Simulation summary

At the HSEsol level, ruthenium dinitride (RuN$_{2}$) (Pnnm, #58) shows a lowest optical phonon at the zone centre (negative if imaginary) of 195.2 cm⁻¹. According to HSE06, LiZrSe$_{2}$ (P$\bar{3}$m1, #164) (uniaxially strained by +1.5% along [0001], zero transverse strain) has a lowest optical phonon at the zone centre (negative if imaginary) of 143.3 cm⁻¹. According to PET-OMAD-S (machine-learned potential), ordered TiSi$_{0.5}$Ge$_{0.5}$ (Pmmm, #47) has a lowest optical phonon at the zone centre (negative if imaginary) of 118.4 cm⁻¹. At the r2SCAN level, LaPbSbO$_{6}$ (P312, #149) (under an applied pressure of 20 GPa) shows a lowest optical phonon at the zone centre (negative if imaginary) of -84.41 cm⁻¹, a mean electronic relative permittivity of 4.098, a long-wavelength refractive index (mean over directions) of 2.024 and a birefringence (extraordinary less ordinary index) of -0.144. At the r2SCAN level, Cd$_{4}$SnTe$_{5}$ (I4/mmm, #139) shows a lowest optical phonon at the zone centre (negative if imaginary) of 27.19 cm⁻¹. According to r2SCAN, RuZn$_{2}$ (P4/mmm, #123) has a lowest optical phonon at the zone centre (negative if imaginary) of 76.38 cm⁻¹, a resistivity from phonons at 300 K (in the basal plane) of 16.47 μΩ cm, a resistivity from phonons at 300 K (along c) of 17.58 μΩ cm, an electron-phonon coupling constant λ of 0.442 and an electrons' mean free path at 300 K of 8.175 nm. At the PBEsol level, Zn$_{7}$SeTe$_{6}$ (R3m, #160) shows a lowest optical phonon at the zone centre (negative if imaginary) of 23.76 cm⁻¹, a mean lattice thermal conductivity at 300 K of 10.94 W/(m K), a lattice thermal conductivity across the c axis at 300 K of 11.13 W/(m K), a lattice thermal conductivity along the c axis at 300 K of 10.57 W/(m K) and a mean lattice thermal conductivity at 300 K with a single isotope of each element of 11.29 W/(m K). At the SevenNet-l3i5 (machine-learned potential) level, CdMg$_{3}$Se$_{3}$Te (R3m, #160) shows a lowest optical phonon at the zone centre (negative if imaginary) of 54.28 cm⁻¹. At the r2SCAN level, Mg2Zn3Se4Te (Imm2) (at 8 GPa) shows a lowest optical phonon at the zone centre (negative if imaginary) of 31.89 cm⁻¹, a mean electronic relative permittivity of 5.684 and a long-wavelength refractive index (mean over directions) of 2.384. At the PET-OMat-S (machine-learned potential) level, Mg2ZnTe3 (Cc) shows a lowest optical phonon at the zone centre (negative if imaginary) of 38.72 cm⁻¹. According to LDA, stannite-type copper cadmium tin selenide (-3.6% isotropic strain within the (100) plane) has a lowest optical phonon at the zone centre (negative if imaginary) of 35.04 cm⁻¹. At the r2SCAN level, CdLaYAl (F$\bar{4}$3m, #216) shows a lowest optical phonon at the zone centre (negative if imaginary) of 101.0 cm⁻¹.